Computed values

We ran ωB97M-V//PBE0-D3(BJ) on gaseous TiH and found that its electronic ground-state spin multiplicity is 4.

When gaseous W(OMe)5 is calculated with ωB97M-V//PBE0-D3(BJ), the electronic ground-state spin multiplicity is 2.

When gaseous MoCl5(NHMe2)⁻ (anion of: pentachloro(dimethylamine)molybdenum) is calculated with ωB97M-V//ωB97X-D3(BJ), the ground state multiplicity M is 3.

When gaseous SnMe2(OMe)⁺ (cation of: methoxodimethyltin) is calculated with ωB97M-V//ωB97X-D3(BJ), the ground state multiplicity M is 1.

When gaseous NiCl2(NHMe2) (name: dichloro(dimethylamine)nickel) is calculated with ωB97M-V//ωB97X-D3(BJ), the ground state multiplicity M is 3.

We ran ωB97M-V//ωB97X-D3(BJ) on gaseous Sb(NMe2) (name: (dimethylamido)antimony) (remark: a ground state's spin is unsure) and found that its ground state multiplicity M is 3.

When gaseous RhCp is calculated with ωB97M-V//ωB97X-D3(BJ), the multiplicity of the most stable spin state is 3.

When gaseous IrMe(CO) (name: carbonyl(methyl)iridium) is calculated with ωB97M-V//ωB97X-D3(BJ), the ground state multiplicity M is 1.

When gaseous CoCp(CO)(N2)⁺ (cation of: carbonyl(cyclopentadienyl)(dinitrogen)cobalt) is calculated with ωB97M-V//ωB97X-D3(BJ), the ground state multiplicity M is 2.

When gaseous CoCl2(OH) (name: dichloro(hydroxo)cobalt) is calculated with ωB97M-V//ωB97X-D3(BJ), the ground state multiplicity M is 5.

When gaseous Mo(NH2)⁺ (cation of: amidomolybdenum) is calculated with ωB97M-V//ωB97X-D3(BJ), the ground state multiplicity M is 5.

We ran ωB97M-V//PBE0-D3(BJ) on gaseous CoBr3 and found that its electronic ground-state spin multiplicity is 5.

We ran ωB97M-V//ωB97X-D3(BJ) on gaseous RuO2Br2 (name: dibromodioxoruthenium) and found that its ground state multiplicity M is 1.

We ran ωB97M-V//ωB97X-D3(BJ) on gaseous Hf(NCO)3⁺ (cation of: tris(isocyanato)hafnium) and found that its ground state multiplicity M is 1.

When gaseous Pt(acac)⁻ (anion of: (acetylacetonato)platinum) is calculated with ωB97M-V//ωB97X-D3(BJ), the ground state multiplicity M is 3.

When gaseous MoCl(CO)4⁻ (anion of: tetracarbonylchloromolybdenum) is calculated with ωB97M-V//ωB97X-D3(BJ), the ground state multiplicity M is 1.

When gaseous HfCp(NMe2)2⁺ (cation of: (cyclopentadienyl)bis(dimethylamido)hafnium) is calculated with ωB97M-V//ωB97X-D3(BJ), the ground state multiplicity M is 1.

We ran ωB97M-V//ωB97X-D3(BJ) on gaseous RuF(CO)4⁻ (anion of: tetracarbonylfluororuthenium) and found that its ground state multiplicity M is 1.

When gaseous Mo(OSi(CH3)(OSiH3)2)Cl4 is calculated with ωB97M-V//ωB97X-D3(BJ), the multiplicity of the most stable spin state is 2.

We ran ωB97M-V//ωB97X-D3(BJ) on gaseous FeCl(CO)4⁺ (cation of: tetracarbonylchloroiron) (remark: a ground state's spin is unsure) and found that its ground state multiplicity M is 1.

When gaseous MoCl5 is calculated with ωB97M-V//ωB97X-D3(BJ), the multiplicity of the most stable spin state is 2.

We ran ωB97M-V//PBE0-D3(BJ) on gaseous Mo(OMe)4 (remark: a ground state's spin is unsure) and found that its electronic ground-state spin multiplicity is 1.

When gaseous IrCl2(OH)⁻ (anion of: dichloro(hydroxo)iridium) is calculated with ωB97M-V//ωB97X-D3(BJ), the ground state multiplicity M is 2.

When gaseous NiCl2(NMe3) (name: dichloro(trimethylamine)nickel) is calculated with ωB97M-V//ωB97X-D3(BJ), the ground state multiplicity M is 3.